At the r2SCAN+rVV10//rev-vdW-DF2 level, the reaction RhCp(CO)2* + H* → Rh(CO)2* + CpH* on Rh(100) (remark: this method puts whole depositions too far uphill; an adsorbate's ring lies on the surface, and has nearly left its metal) shows a reaction energy for separately adsorbed reactants and products of -0.03 eV.